BaAgCr2O8 (P-1) by r2SCAN shifted to the HSE06 gap → zero-frequency electronic refractive index 2.26, high-frequency dielectric constant 5.10, n(589 nm) 2.07, long-wavelength refractive-index anisotropy 0.262, birefringence at 589 nm 0.974, direct absorption edge (α = 1 μm⁻¹) 1.90 eV
FrRbI2 (R-3m) by r2SCAN+rVV10 shifted to the HSE06 gap → zero-frequency electronic refractive index 1.71, high-frequency dielectric constant 2.94, n(589 nm) 1.75, long-wavelength refractive-index anisotropy 0.005, birefringence at 589 nm 0.006, Abbe value 27
SmHoNCl3 (C2/m) by r2SCAN+rVV10 shifted to the HSE06 gap → zero-frequency electronic refractive index 2.00, high-frequency dielectric constant 4.01, n(589 nm) 2.05, long-wavelength refractive-index anisotropy 0.063, birefringence at 589 nm 0.073, Abbe value 27
TbBi2O4Br (P4/mmm) by r2SCAN shifted to the HSE06 gap → zero-frequency electronic refractive index 2.27, high-frequency dielectric constant 5.17, n(589 nm) 2.37, long-wavelength refractive-index anisotropy 0.098, birefringence at 589 nm 0.102, direct absorption edge (α = 1 μm⁻¹) 3.06 eV
C38H30S2 (P-1) by r2SCAN+rVV10 shifted to the HSE06 gap → zero-frequency electronic refractive index 2.21, high-frequency dielectric constant 4.86, n(589 nm) 1.27, long-wavelength refractive-index anisotropy 1.055, birefringence at 589 nm 2.094, direct absorption edge (α = 1 μm⁻¹) 1.56 eV
CeErTe3 (Cmcm) by r2SCAN+rVV10 shifted to the HSE06 gap → zero-frequency electronic refractive index 3.03, high-frequency dielectric constant 9.18, n(589 nm) 3.46, long-wavelength refractive-index anisotropy 0.150, birefringence at 589 nm 0.097, direct absorption edge (α = 1 μm⁻¹) 1.21 eV
C8H7BrN4 (Pca21) by r2SCAN+rVV10 shifted to the HSE06 gap → zero-frequency electronic refractive index 1.83, high-frequency dielectric constant 3.34, n(589 nm) 1.88, long-wavelength refractive-index anisotropy 0.441, birefringence at 589 nm 0.508, Abbe value 19
BaZnO2 (Cmcm) by r2SCAN shifted to the HSE06 gap → zero-frequency electronic refractive index 1.96, high-frequency dielectric constant 3.84, n(589 nm) 2.00, long-wavelength refractive-index anisotropy 0.071, birefringence at 589 nm 0.079, Abbe value 31
Y4Ti3SnO14 (R-3m) by r2SCAN shifted to the HSE06 gap → zero-frequency electronic refractive index 2.10, high-frequency dielectric constant 4.42, n(589 nm) 2.16, long-wavelength refractive-index anisotropy 0.041, birefringence at 589 nm 0.050, Abbe value 29
Au2ZrTe3 (C2/m) by r2SCAN+rVV10 shifted to the HSE06 gap → zero-frequency electronic refractive index 3.94, high-frequency dielectric constant 15.5, n(589 nm) 4.10, long-wavelength refractive-index anisotropy 0.292, birefringence at 589 nm 0.382, direct absorption edge (α = 1 μm⁻¹) 0.77 eV
SOBr2 (Pca2_1) by r2SCAN+rVV10 shifted to the HSE06 gap → zero-frequency electronic refractive index 2.03, high-frequency dielectric constant 4.13, n(589 nm) 2.13, long-wavelength refractive-index anisotropy 0.316, birefringence at 589 nm 0.378, Abbe value 14
Rb8Co3O8 (C2/m) by r2SCAN+U shifted to the HSE06 gap → zero-frequency electronic refractive index 1.70, high-frequency dielectric constant 2.89, n(589 nm) 1.75, long-wavelength refractive-index anisotropy 0.170, birefringence at 589 nm 0.204, Abbe value 20